DFT results

Task: estimate the DFT (r2SCAN) result for Ti2Nb7MoTe12S4 (P-6m2) (remark: the magnetic order is undecided).
Answer: net magnetization 0.10 μB/atom